Calculated properties

Au5Cu3Sn8 (P-3m1), Bi substituting for Sn (site 4 of 4), 1 in 24
functional: DFT-HSE06
density of states within about 0.4 eV of the Fermi level: 0.305 states/eV per atom

Co2PtNi3 (C2/m, #12), neutral Pt vacancy (V_Pt), 36-atom host supercell
functional: optPBE-vdW
density of states within about 0.4 eV of the Fermi level: 1.273 states/eV per atom
spin polarisation near the Fermi level: -62.68 %
net spin moment of the cell: 33.45 μB
largest spin moment on one atom: 1.767 μB

Ti5Si (R32, #155)
functional: DFT (LDA)
density of states within about 0.4 eV of the Fermi level: 1.013 states/eV per atom

Mg3Nb6O11 (P-3m1, #164), Ca-for-Mg substitution (Ca_Mg) (4-fold site), substitution level 1/6
functional: DFT-HSE06
calculated widest gap near the Fermi level: 1.228 eV
calculated gap between filled and empty levels: 1.228 eV

Ga2Al3N4P (R3m), neutral Al vacancy (site 2 of 3), 30-atom cell, from the pure elements
functional: DFT-HSE06
remark: doubtful: it includes the strain energy of another functional's geometry
formation energy: 0.7 eV

Zr2ZnN (P63/mmc)
functional: DFT-r2SCAN
lattice constant a: 3.280 Å
lattice constant c: 13.99 Å

V3CrMn (Cmcm)
functional: DFT-HSE06
calculated band gap: 0.0 eV

In2GaAl3As6 (P3m1, #156), neutral As vacancy (V_As) (site 2 of 6), 36-atom host supercell
functional: DFT-r2SCAN
remark: doubtful
net spin moment of the cell: 0.333 μB
largest spin moment on one atom: 0.037 μB

ZrPd14Au (P4/mmm), neutral Pd vacancy (site 5 of 5), 32-atom cell, from the pure elements
functional: DFT-HSE06
remark: doubtful: it includes the strain energy of another functional's geometry
formation energy: 1.4 eV

bismuth orthophosphate (Cmcm, #63), (100) facet, thickness t = 10.5 Å
functional: PBEsol+D3(BJ)
remark: doubtful: it includes the strain energy of another functional's geometry
surface energy: 0.7 J/m2

KAuSe (Cmcm, #63), (010) facet, thickness t = 8.1 Å
functional: DFT-HSE06
calculated smallest direct gap: 2.916 eV

CrRh4 (I4/m, #87), (110) facet, thickness t = 8.4 Å
functional: DFT-PBEsol
magnetic moment: 0.2 μB/atom

Lu2TaNbO8 (C2)
functional: DFT-HSE06
density: 8.713 g/cm³
mean distance to the nearest neighbour: 1.947 Å
lattice constant a: 6.949 Å
lattice constant b: 10.87 Å
lattice constant c: 5.034 Å
β of the conventional cell: 131.1 °

K2NiPbN6O12 (Fm-3, #202)
functional: DFT-r2SCAN
largest spin moment on one atom: 1.516 μB

Ta2Mo (C2/m), (100) surface, 8.0 Å film
functional: HSEsol
density of states within about 0.2 eV of the Fermi level: 0.817 states/eV per atom

LaFeAl4 (Pmma, #51), (001) facet, thickness t = 6.9 Å
functional: r2SCAN+SOC
work function: 3.0 eV

RbScHgF6 (P312, #149), O-for-F substitution (O_F), O doping level: 16.7%
functional: DFT-r2SCAN
net spin moment of the cell: 1 μB
largest spin moment on one atom: 0.876 μB

ordered YAs0.75Sb0.25 (Cmmm, #65)
functional: HSE12s
density of states within about 0.4 eV of the Fermi level: 0.081 states/eV per atom

YLu3S3O4 (Amm2, #38)
functional: MACE-MPA-0 (machine-learned potential)
bulk modulus: 94 GPa

Pt3Cu (P4/mmm), (110) surface, 7.7 Å film
functional: DFT-PBEsol
surface energy: 2.2 J/m2

ordered BaHf0.5Zr0.25Ti0.25S3 (I4mm, #107)
functional: DFT-r2SCAN
remark: doubtful: the cell and its end members may not have kept one structure
energy of mixing from Ba2HfTiS6 and Ba2HfZrS6 in the P4mm structure: 5.186 meV/atom

TiNi2Al5 (I4/mmm, #139), (100) facet, thickness t = 5.9 Å
functional: DFT (LDA)
density of states within about 0.2 eV of the Fermi level: 0.496 states/eV per atom

ZnInGa (C2/m, #12), (001) facet, thickness t = 17.9 Å
functional: DFT-PBEsol
calculated band gap: 0.0 eV

Hf2ZrNbN4 (I-4m2, #119), neutral N vacancy (V_N) (next to 3 Hf, 1 Nb and 2 Zr), 32-atom cell, μi = μi(pure element)
functional: PET-MAD-S 1.6 (machine-learned potential)
formation energy: 2.7 eV